Computed values

1. aluminum gallium telluride (AlGaTe5) [Cmc21, no. 36]: rev-vdW-DF2 E_mix (ref. Ga2Te5 and Al2Te5, both Cmc21) -0.637 meV atom⁻¹